Simulation summary

bare GaN(10-10) surface, band of the antisymmetric C-H stretch of CH3 bonded to N (mixed with the symmetric C-H stretch of CH3 bonded to N; the 3rd highest in wavenumber of 3 such; one mode per cell) at the reacting site after the step Hf(NMe2)4 → Hf(NMe2)3* + NMe2*, 1.0 nm² supercell | PBEsol (remark: not checked against measurements; the product may have lower forms) | out-of-plane IR intensity per cell: 5.3 km/mol
an O vacancy near the interface of amorphous Al2O3 on bixbyite In2O3(001), 3.1 Å into the amorphous Al2O3 from interface 2, at a site bonded to 3 Al | TASK (remark: one site in one model; not converged with the cell's size; a lower structure may be missing; the same calculation in HSE06 missed its lab check) | effective correlation energy U_eff at charge state +1: -1.25 eV
coherently strained Al0.25Ga0.75As on GaAs(001), As atom (bonded to 1 Al at 2.42 Å and 3 Ga at 2.45 to 2.49 Å; 4.1 Å from the defect's centre; 4.9 Å into the Al0.25Ga0.75As from the interface) at Ga on As's site (charge -2; 5.0 Å into the Al0.25Ga0.75As from the interface) in a stack | r2SCAN ΔSCF on HSE06 geometries (remark: atoms' shifts narrowly missed their lab check; one small model of the interface; the alloy is an ordered stand-in) | As 3d core-level shift (CLS) referenced to the same atom in the defect-free cell: -0.60 eV
bare (0001) surface of θ-TaN ending in an Ta layer, ordered monolayer of the thiol C18H38S (R-SH → RS* + ½ H2, R = octadecyl), molecules packed at 3.84 per nm², 2 to a cell | optB88-vdW on rev-vdW-DF2 geometries (remark: not checked against measurements; noisy by about 0.05 eV) | work function of the bare surface: 5.26 eV
hexagonal AlN [P6_3mc], substitutional H on the N site at a pure-screw threading dislocation (b = c), [0001] Burgers vector, [0001] line, energetically preferred core among those found, defect–defect distance along the line 10.0 Å | HSE06 on r2SCAN geometries (remark: not checked against measurements) | Fermi level above the bulk VBM at which the defect in the bulk changes between charge states 0 and -1: 4.75 eV | Fermi level above the bulk VBM at which the defect in the bulk changes between charge states -1 and -2: 5.24 eV
the gas-phase insertion Ru(CH3)Cp(CO)2 + SiCl2 → Ru(SiCl2CH3)Cp(CO)2 | r2SCAN-D4//ωB97X-D3(BJ) (remark: the same calculation in ωB97M-V missed its lab check on transition metals' reaction enthalpies) | enthalpy change of the reaction at 298 K: -315.8 kJ mol⁻¹
Si vacancy near the SiO2/Si0.75Ge0.25(001) interface (Si0.75Ge0.25 strained to Si), Si0.75Ge0.25 side of interface 1, d = 7.8 Å, NN = 1 Ge + 3 Si | TASK (remark: one site in one model; one charge is only metastable; the same calculation in HSE06 missed its lab check) | Fermi level position above the Si0.75Ge0.25 VBM where the stable charge state changes between +2 and +1: -0.62 eV | Fermi level position above the Si0.75Ge0.25 VBM where the stable charge state changes between +1 and 0: -0.34 eV
step in which adsorbed Al(CH3)2Cl2 and adsorbed NiCl react to give adsorbed Al(CH3)Cl2 and adsorbed Ni(CH3)Cl on Al-terminated Ni2Al3(10-11) | harmonic transition-state theory on rev-vdW-DF2 (remark: this method missed its lab check on barriers; the saddle is only one stage's, and another may be higher; DFT didn't follow the whole path) | log10 of the forward reaction rate per site in s⁻¹ at unit coverages and 200 °C: 8.6 | log10 of the forward reaction rate per site in s⁻¹ at unit coverages and 300 °C: 9.2 | log10 of the forward reaction rate per site in s⁻¹ at unit coverages and 400 °C: 9.7 | log10(k_rev/s⁻¹) at 300 °C, per site at unit coverages: 6.2
HfO4Zr [Pc], (Ta_Hf + Ga_Hf) complex, polar orthorhombic phase, Hf and Zr in alternate (001) planes, charge -1, spin 1/2, about C1 symmetry, nucleus: Ga with 6 O at 1.94 to 2.24 Å, part of the defect, 3.69 Å from the atom with the most spin | r2SCAN on HSE06 geometries (remark: the isotropic part lacks core polarization; in a test radical the isotropic part was over 25% off the all-electron value) | A_iso(⁶⁹Ga): 11.0 MHz | b(⁶⁹Ga) (axial hf term, A∥ = a + 2b): 0.37 MHz
bare (1-102) surface of α-Al2O3, ordered monolayer of the sulfonic acid C10H5F17O3S (R-SO3H → RSO3* + H*, R = 1H,1H,2H,2H-perfluorodecyl, H* on a surface anion), molecules packed at 3.08 per nm², 3 to a cell | BEEF-vdW on rev-vdW-DF2 geometries (remark: not checked against measurements) | per-molecule reaction energy ΔEr (from the uncoated surface and gaseous reactant, ΔEr < 0 favorable): -3.79 eV
Si2N2O [Cmc21], Ni on Si's site, charge -2, spin 1, about C1 symmetry, nucleus: O with 1 Si at 1.57 Å and 1 Ni at 1.88 Å, 1.88 Å from the atom with the most spin | HSE06 | PAW-sphere p spin population of the atom: 0.033 electrons
Si2Cl6* → SiCl2SiCl3* + Cl* elementary reaction on Si-terminated IrSi ((011) facet, axes b < a < c) with an Ir precoverage of 19.1 per nm², 1.57 nm² surface supercell | optB88-vdW//rev-vdW-DF2 (remark: the same calculation in rev-vdW-DF2 missed its lab check on clean surfaces' barriers; the surface itself rearranges; the saddle is mainly another motion than the bond's breaking) | transition-state energy relative to the adsorbed reactant: 0.12 eV | transition-state energy referenced to the vapour-phase reactant: -0.78 eV
first intermediate in the aqueous oxidation of the Ge-Si bond of GeH2(SiH3)-SiH3 (a cluster model of SiGe) by HO2⁻, 4 further explicit waters, etchant at 1 mol/L, multistep oxidation; at this point: with the bond whole | B3LYP-D4/C-PCM | Ge-Si bond distance (bond to the leaving group): 2.420 angstrom
amorphous InGaZnO4 with 6.9 OH per nm², band of the rock of CH2 bonded to C and Zn (mixed with the rock of CH3 bonded to C; one mode per cell) at the reacting site before the step O-H* + O-ZnEt* → (O)2Zn* + C2H6 (earlier: ZnEt2 binds at O-H and loses Et as C2H6), 1.2 nm² cell | r2SCAN+rVV10 (remark: such values missed their lab check in r2SCAN+rVV10; one small patch, and a learned potential made the glass) | harmonic vibrational frequency: 637 cm⁻¹ | harmonic frequency with H replaced by D: 485 cm⁻¹
AlAs [F-43m], recoiling Al atom, bonded to 4 As, 144-atom cell at 0 K, kicked about 3° off [100], 53° from pointing at a bonded neighbour, on a line that passes 1.8 Å from the As atom 4.3 Å ahead, one trajectory after a recoil of 24.8 eV | r2SCAN molecular dynamics | recoil atom displacement after 3.39 fs: 0.45 angstrom | recoil atom displacement after 5.13 fs: 0.67 angstrom | recoil atom displacement after 7.81 fs: 1.01 angstrom | recoil atom displacement after 10.6 fs: 1.34 angstrom | recoil atom displacement after 16.37 fs: 2.02 angstrom | recoil atom displacement after 24.07 fs: 2.92 angstrom
(Pb, H) co-doped rutile TiO2 (1 Ti-site Pb and 2 interstitial H in 16 f.u.), energetically most favorable arrangement found, no external stress, P1 space group, axes of the rutile parent cell with a ≤ b, single-domain fixed-cell response at 0 K | LDA (remark: the same calculation in r2SCAN+rVV10 missed its lab check; the rutile cell can't hold a distortion that may lower it; the gap is narrow, which makes responses unsure; undoped rutile TiO2 comes out much too soft) | lowest principal static k-value: 95.6 | intermediate principal static dielectric constant: 103 | maximum principal static relative permittivity: 152
initially bare monoclinic HfO2(-111), then modified (O replaced by 2 Cl: 0.8 per nm²), recoil ejection of HfCl from the surface, kick along the outward normal to the group HfCl as a whole with ligands that it shared with its neighbours, which has 6 Hf-O and 1 Cl-Hf bonds to the surface and whose Hf lies 2.45 Å below the highest atom, 1.31 nm² cell at 0 K, one trajectory after a recoil of 19.76 eV | r2SCAN molecular dynamics | polar emission angle of HfClO2 on clearing the surface: 18 deg | translational kinetic energy of HfClO2 parallel to the surface at the moment of escape: 0.28 eV | kinetic part of the HfClO2 rovibrational energy at escape: 0.97 eV | total kinetic energy of the slab atoms at the moment the HfClO2 comes clear: 2.28 eV | Δr_max of the slab atoms as the ejected HfClO2 comes clear: 1.38 angstrom
product complex of the gas-phase silylation Cu(dmap)2 + SiHCl3 → Cu(SiCl3)(dmap) + Hdmap, doublet; Hdmap: 1-dimethylamino-2-propanol, dmap: 1-dimethylamino-2-propoxide | ωB97X-D3(BJ) | r(H–O) for the bond made in the reaction: 0.98 angstrom | Mayer bond order for the hydrogen–oxygen bond established in the course of the reaction: 0.90
diffusion of the pair of substitutional C and a vacancy on N sites along the Σ13 (510)[001] symmetric tilt grain boundary in rock-salt TiN | PBEsol (remark: not checked against measurements) | segregation energy relative to the same defect in bulk TiN (negative = favourable): -0.16 eV
non-crystalline In–Ga–Zn oxide with [In]:[Ga]:[Zn] = 2:3:1, O atom (bonded to 2 In and 1 Ga; 2.64 Å from the defect) at interstitial H (charge -1; as H on metal; nearest metals In at 2.0 Å, In at 2.0 Å, Ga at 2.6 Å, Zn at 3.2 Å and In at 3.3 Å) | r2SCAN (remark: such values missed their lab check; a learned potential made the glass; usually not the lowest form at this charge) | ¹⁷O NMR quadrupolar coupling parameter C_Q: 4.62 MHz | asymmetry ηQ of the quadrupole coupling tensor: 0.55
α-cristobalite SiO2(101) with 4.9 single silanols per nm², Sb atom (in a molecule with no bond to the surface; bonded to 3 O) of intact adsorbed Sb(OEt)3, coverage 0.61 per nm² | r2SCAN ΔSCF on r2SCAN+rVV10 geometries (remark: not checked against measurements) | initial-state part of the Sb 3d5/2 shift (relative to Sb bonded to 3 O in gaseous Sb(OEt)3): 0.72 eV
gas-phase reaction SiCl(CH3)(OH)2 + H2O → SiCl(OH)3 + CH4 | transition-state theory with Eckart tunneling on ωB97M-V//ωB97X-D3(BJ) (remark: this method missed its lab check on rates; a lower saddle may exist) | decadic logarithm of the reaction rate constant in cm³ per molecule per second at 100 °C in the high-pressure limit: -36.8 | decadic logarithm of the reaction rate constant in cm³ per molecule per second at 200 °C in the high-pressure limit: -32.3 | decadic logarithm of the reaction rate constant in cm³ per molecule per second at 300 °C in the high-pressure limit: -29.3 | decadic logarithm of the reaction rate constant in cm³ per molecule per second at 400 °C in the high-pressure limit: -27.1
bare In0.5Ga0.5As(110) surface, O atom (bonded to C, and to Ga of the surface) of intact adsorbed acetic acid, adsorption density 0.69 nm⁻² | r2SCAN on r2SCAN+rVV10 geometries (remark: the alloy is an ordered stand-in; less sure, as electrons probably drifted into a level that the hole pulls down) | O Bader charge (core-hole state, incl. hole charge): -0.74 e | Bader electron gain ΔN of the adsorbate in response to core ionization (overestimates the transferred charge): 0.26
overall W(s) deposition reaction from W(C6H6)2(g) and 6 H2O(g), releasing C6H6(g), 6 CO(g) and 9 H2(g) | CCSD(T) with measured sublimation enthalpies | 298 K reaction enthalpy: 5.00 eV